{"compound": "germanium", "space_group": "P43212, tetragonal", "method": "GFN1-xTB (tight binding)", "energy relative to the diamond structure [meV/atom]": 152.0}